formula; space group; system; theory; remark; result
AsLaPdRhSb; #129; -; PBEsol; -; density of states within about 0.2 eV of the Fermi level 0.441 states/eV per atom
Al4Co2Ni; #166; -; WC; -; density of states within about 0.2 eV of the Fermi level 0.420 states/eV per atom
Mo7Ta; #123; -1.6% [110] uniaxial strain; MS-PBEl; doubtful; density of states within about 0.2 eV of the Fermi level 0.486 states/eV per atom
MgPb3Se2Te2; Cmm2; on the lattice of MgHg3Se2Te2; r2SCAN; -; density of states within about 0.2 eV of the Fermi level 0.185 states/eV per atom
dihafnium silicide (Hf2Si); #140; -; BEEF-vdW; -; "density of states within about 0.2 eV of the Fermi level 0.404 states/eV per atom; shear modulus (Hill average) 103.2 GPa; Young's modulus (Hill average) 250.6 GPa; elastic constant C11 264.7 GPa; elastic constant C12 91.34 GPa; elastic constant C13 81.22 GPa"
PtCd2Ag2; Cm; -; r2SCAN; -; density of states within about 0.2 eV of the Fermi level 0.299 states/eV per atom
Ag3Sn; P63/mmc; -; r2SCAN; -; "density of states within about 0.2 eV of the Fermi level 0.258 states/eV per atom; energy relative to the Pmmn structure 7.87 meV/atom"
A15 GeMo3; -; at a pressure of 1.5 GPa; r2SCAN; -; density of states within about 0.2 eV of the Fermi level 0.495 states/eV per atom
Ag2AlNiSc4; #166; -; HSEsol+SOC; -; density of states within about 0.2 eV of the Fermi level 0.592 states/eV per atom
GaLi3Te4; #121; -; HSE06; -; density of states within about 0.2 eV of the Fermi level 0.329 states/eV per atom
CrHf2Ni; #123; in the Hf2CrPt lattice; vdW-DF-C09; -; "density of states within about 0.2 eV of the Fermi level 1.149 states/eV per atom; mean Fermi velocity 2.820 10⁵ m/s; spin polarisation near the Fermi level -33.99 %; largest spin moment on one atom 1.220 μB"
1T-CNb2S2; #164; strained +2.25% in shear between [1-100] and [0001]; mBEEF; -; density of states within about 0.2 eV of the Fermi level 0.293 states/eV per atom